Simulation summary

## ZrTi$_{2}$Nb [P4/mmm]
r2SCAN results
cell volume per atom: 19 Å³ per atom

## TiSbCO$_{5}$ [C2/m]
r²SCAN+U+rVV10 results
cell volume per atom: 15 Å³ per atom

## Ti$_{5}$GeSb$_{2}$ [I4/mcm]
r2SCAN results
modulus of elasticity in shear: 71 GPa
E: 180 GPa

## VPd6Sb [Fm-3m], (100) surface
r2SCAN results
surface energy γ: 1.6 J/m2

## Fe$_{3}$Co [R$\bar{3}$m]
r2SCAN results
cell volume per atom: 11 Å³ per atom

## HgCdSi$_{2}$P$_{4}$ [I$\bar{4}$]
HSE06 results
theoretical minimum direct band gap: 2.02 eV
ρ: 4.84 g/cm^3
formation energy ΔE$_{cp}$ relative to the most competing phases: 0 meV per atom

## Sc$_{2}$MnAlBi [Pmc2$_{1}$]
r²SCAN+rVV10 results
E$_{form}$: -0.3 eV/atom

## CrTiF₈ [P1̄]
r²SCAN+U+rVV10 results
ρ: 3.37 g/cm^3
formation energy ΔE$_{cp}$ relative to the most competing phases: 7 meV per atom